compound, symmetry, functional, ΔH_f [eV per atom]
La2Au3GaAl4, P-4m2, r²SCAN, -0.80
YLuTa2O8, I-4, HSE06, -3.40
ordered Cs0.25Rb0.75Au, #166, HSE06, -0.22
YAgSSe, #4, r²SCAN, -1.51